Simulation summary

Mo [Im-3m], ordered alloy with In on 1 of 16 Mo sites, neutral Mo15In cell of symmetry Pm-3m by r2SCAN -> average lattice constant a (per host unit cell) 3.169 angstrom